compound	symmetry	method	shortest Ag–Ag bond length [angstrom]	NN Pd–Ag separation [angstrom]
PdAg6	R-3m	DFT (r2SCAN)	2.78	2.79